Computed values

| crystal | space group | method | Re ε$_{r}$ at 633 nm wavelength | imaginary part of the relative permittivity at 633 nm |
|---|---|---|---|---|
| Ca$_{6}$Sb$_{3}$O$_{2}$ | I4/mmm, no. 139 | r2SCAN+rVV10 | 5.3 | 0.21 |
| YCu6O8 | Fm-3m | DFT (r2SCAN) | 2.5 | 5.1 |
| La4Ni3Zn | Pmm2 | DFT (r2SCAN) | -3.0 | 20 |
| HfTi4Mn5 | P4/mmm | DFT (r2SCAN) | 1.3 | 12 |
| LaPd$_{3}$Pt$_{2}$ | P6/mmm, no. 191 | DFT (r2SCAN) | -4.8 | 26 |
| Y$_{3}$Pd$_{3}$In$_{2}$Sn | Amm2, no. 38 | DFT (r2SCAN) | 3.3 | 18 |
| TiRhPdGe | I$\bar{4}$m2, no. 119 | DFT (r2SCAN) | 8.6 | 23 |
| CaMg$_{12}$ | I4/mmm, no. 139 | DFT (r2SCAN) | -27 | 13 |
| La$_{2}$Mg$_{6}$In$_{3}$ | P$\bar{6}$2m, no. 189 | DFT (r2SCAN) | -5.8 | 19 |
| MgRh$_{3}$In$_{2}$ | P4/mmm, no. 123 | DFT (r2SCAN) | -1.5 | 19 |
| SrPtAgGa2 | P4/nmm | DFT (r2SCAN) | -11 | 14 |
| TmMg$_{2}$ Laves phase | - | DFT (r2SCAN) | -4.1 | 8.5 |
| LaBi2Sb | P4/mmm | r2SCAN+rVV10 | -16 | 25 |
| Pd$_{3}$InAl$_{2}$ | P4/mmm, no. 123 | DFT (r2SCAN) | -5.5 | 5.0 |
| Ga4Al3 | P63/m | DFT (r2SCAN) | -45 | 27 |
| CoAuSb$_{2}$ | P$\bar{3}$m1, no. 164 | DFT (r2SCAN) | -2.2 | 21 |
| MgNi$_{2}$IrB | P4/mmm, no. 123 | DFT (r2SCAN) | -4.1 | 21 |
| La$_{2}$AuGe$_{3}$ | Imm2, no. 44 | DFT (r2SCAN) | 1.9 | 17 |
| Ti$_{2}$Rh | I4/mmm, no. 139 | DFT (r2SCAN) | 6.5 | 36 |
| NiIr$_{2}$Sn$_{4}$ | R$\bar{3}$m, no. 166 | DFT (r2SCAN) | -0.25 | 16 |
| NiOBr | P4/nmm | r2SCAN+U+rVV10 | -6.5 | 0.76 |
| La2Ni6ZnGe | C2/m | DFT (r2SCAN) | -8.4 | 20 |
| CaZr2S4 | Cmcm | DFT (r2SCAN) | 6.5 | 6.8 |
| LaCu$_{2}$In$_{5}$ | Immm, no. 71 | DFT (r2SCAN) | -12 | 33 |
| Mg2IrAg | Fm-3m | DFT (r2SCAN) | -13 | 14 |
| Ti$_{3}$Ru$_{4}$In | R$\bar{3}$m, no. 166 | DFT (r2SCAN) | 24 | 35 |
| Hf$_{4}$Zr$_{3}$N$_{8}$ | C2/m, no. 12 | DFT (r2SCAN) | -4.5 | 3.5 |
| Rh$_{6}$Zn$_{5}$Sn | Cmmm, no. 65 | DFT (r2SCAN) | 0.72 | 17 |
| Mg2Pd5P | Pbam | DFT (r2SCAN) | -4.7 | 22 |
| Ti$_{2}$TaCu | P4/mmm, no. 123 | DFT (r2SCAN) | -9.5 | 21 |
| SrZrAs2 | R3m | r2SCAN+rVV10 | 1.4 | 8.1 |
| Er$_{5}$NiPb$_{3}$ | P6$_{3}$/mcm, no. 193 | DFT (r2SCAN) | 2.4 | 17 |